First-principles data

At the r²SCAN+rVV10 level, an adatom of Ni on free-standing monolayer 1T-HfSe2 (remark: such values missed their lab check) shows a transition level above valence band (0/-1) of 1.04 eV, a transition level below conduction band (0/-1) of -0.08 eV, a transition level relative to the vacuum level (0/-1) of -4.86 eV, a transition level above valence band (-1/-2) of 1.39 eV, a transition level below conduction band (-1/-2) of -0.43 eV and a transition level relative to the vacuum level (-1/-2) of -4.51 eV.

According to HSE06, the Mg_Al-B_Al associate in wurtzite AlN (P6_3mc, no. 186) (ground-state structure at each charge state q) (remark: its two charges lie on unlike sites or axes; not checked against measurements) has a transition level above valence band (0/-1) of 1.33 eV, a pressure coefficient of the transition level's height above the valence band (0/-1) of -36 meV/GPa and a pressure coefficient of the transition level's depth below the conduction band (0/-1) of 80 meV/GPa.

According to DD-r²SCAN, a Nb_Si center in α-quartz SiO2 (ground-state structure at each charge state q) (remark: not checked against measurements) has a transition level above valence band (0/-1) of 8.26 eV, a pressure coefficient of the transition level's height above the valence band (0/-1) of 38 meV/GPa and a pressure coefficient of the transition level's depth below the conduction band (0/-1) of 91 meV/GPa.

According to r²SCAN+rVV10, Y_N in free-standing monolayer h-BN (remark: the same atoms are lower as another defect; such values missed their lab check) has a transition level above valence band (+1/0) of 1.63 eV and a transition level relative to the vacuum level (+1/0) of -4.42 eV.

According to DD-RSH-CAM, a Na_B center in Al7BN8 (Cm, no. 8) (ordered phase of the alloy) has a transition level above valence band (+1/0) of 1.18 eV, a transition level below conduction band (+1/0) of 4.73 eV, a transition level above valence band (0/-1) of 1.49 eV, a transition level below conduction band (0/-1) of 4.43 eV, a transition level above valence band (-1/-2) of 1.92 eV and a transition level below conduction band (-1/-2) of 3.99 eV.

According to DD-RSH-CAM, a Sc_Si center in alpha-Si3N4 (Wyckoff position 6c, coordinated by 4 N at an average distance of 1.74 Å) (remark: less sure for a partly filled d or f shell; this method missed its lab check) has a transition level above valence band (+1/-1) of 1.49 eV and a transition level below conduction band (+1/-1) of 5.76 eV.

At the r2SCAN level, a Se_O center in m-HfO2 (ground-state structure at each charge state q) (remark: not checked against measurements) shows a transition level above valence band (+2/0) of 1.48 eV, a pressure coefficient of the transition level's height above the valence band (+2/0) of -10 meV/GPa and a pressure coefficient of the transition level's depth below the conduction band (+2/0) of 15 meV/GPa.

According to HSE06, a Si_i center in alpha-Al2O3 (R-3c, no. 167) (remark: a lower state may be missing; the host's gap may be too narrow; this method missed its lab check) has a transition level above valence band (+4/+3) of 4.14 eV, a transition level below conduction band (+4/+3) of 3.97 eV, a transition level above valence band (+3/+2) of 4.44 eV, a transition level below conduction band (+3/+2) of 3.67 eV, a transition level above valence band (+2/0) of 5.96 eV and a transition level below conduction band (+2/0) of 2.15 eV.

At the r²SCAN with HSE06 band edges level, a K_Si center in zinc-blende SiC shows a transition level above valence band (+1/0) of 1.50 eV, a transition level below conduction band (+1/0) of 0.73 eV, a transition level above valence band (0/-1) of 2.04 eV and a transition level below conduction band (0/-1) of 0.19 eV.

According to HSE06, a C_i center in YAl3N4 (Cm, no. 8) (ordered phase of the alloy) (remark: a lower state may be missing; a charge may not be stable; the host's gap may be too narrow; this method missed its lab check) has a transition level above valence band (+1/0) of 2.53 eV, a transition level below conduction band (+1/0) of 1.21 eV, a transition level above valence band (0/-1) of 2.57 eV and a transition level below conduction band (0/-1) of 1.17 eV.

According to r²SCAN with HSE06 band edges, a B_Mg center in rock-salt MgO (remark: the host's gap may be too narrow; this method missed its lab check) has a transition level above valence band (+1/0) of 5.52 eV, a transition level below conduction band (+1/0) of 1.02 eV, a transition level above valence band (0/-1) of 6.27 eV and a transition level below conduction band (0/-1) of 0.26 eV.

At the DD-RSH-CAM level, a N_i center in α-Ga2O3 (remark: a lower state may be missing; the host's gap may be too wide; this method missed its lab check) shows a transition level above valence band (+3/+2) of 3.28 eV, a transition level below conduction band (+3/+2) of 2.62 eV, a transition level above valence band (+2/0) of 3.31 eV, a transition level below conduction band (+2/0) of 2.59 eV, a transition level above valence band (0/-1) of 4.22 eV and a transition level below conduction band (0/-1) of 1.68 eV.

According to DD-RSH-CAM, a Ta_i center in ordered Hf0.5Zr0.5O2 (Cmmm, no. 65) (remark: a lower state may be missing; spin-orbit coupling matters here, and is left out; less sure for a partly filled d or f shell; a charge may not be stable; this method missed its lab check) has a transition level above valence band (+4/+3) of 4.09 eV, a transition level below conduction band (+4/+3) of 2.36 eV, a transition level above valence band (+3/+2) of 4.87 eV, a transition level below conduction band (+3/+2) of 1.58 eV, a transition level above valence band (+2/+1) of 4.98 eV and a transition level below conduction band (+2/+1) of 1.47 eV.

At the r2SCAN level, a Bi_Ti center in anatase TiO2 (ground-state structure at each charge state q) (remark: not checked against measurements) shows a transition level above valence band (+1/-1) of 1.90 eV, a pressure coefficient of the transition level's height above the valence band (+1/-1) of 24 meV/GPa and a pressure coefficient of the transition level's depth below the conduction band (+1/-1) of -27 meV/GPa.

According to DD-RSH-CAM, B on N's site in GaAl7N8 (Cm) (an ordered alloy, on the 4b site with 3 Al + 1 Ga neighbours at a mean 1.90 Å) has a transition level above valence band (-1/-2) of 4.18 eV and a transition level below conduction band (-1/-2) of 1.81 eV.

At the r²SCAN with HSE06 band edges level, a Co_B center in cubic BAs (remark: less sure for a partly filled d or f shell; this method missed its lab check) shows a transition level above valence band (+1/0) of 0.29 eV, a transition level below conduction band (+1/0) of 1.54 eV, a transition level above valence band (0/-1) of 0.84 eV and a transition level below conduction band (0/-1) of 0.98 eV.